{"formula": "SrMgAsH", "sg": "P4/nmm", "xc": "DFT (r2SCAN)", "distance between the nearest strontium and hydrogen atoms [Å]": 2.50, "distance between the nearest magnesium and arsenic atoms [Å]": 2.66}
{"formula": "VHO", "sg": "F-43m", "xc": "DFT (r2SCAN)", "distance between the nearest vanadium and hydrogen atoms [Å]": 2.00, "distance between the nearest vanadium and oxygen atoms [Å]": 2.00}
{"formula": "Sr3Pd8Pt", "sg": "R-3m", "xc": "DFT (r2SCAN)", "Pd–Pd nearest-neighbor distance [Å]": 2.71, "distance between the nearest palladium and platinum atoms [Å]": 2.74, "distance between the nearest strontium and palladium atoms [Å]": 3.13}
{"formula": "Y3RhPtIn3Ge", "sg": "P-6", "xc": "DFT (r2SCAN)", "distance between the nearest rhodium and indium atoms [Å]": 2.76, "distance between the nearest platinum and indium atoms [Å]": 2.80, "distance between the nearest indium and germanium atoms [Å]": 2.90, "distance between the nearest yttrium and platinum atoms [Å]": 3.02}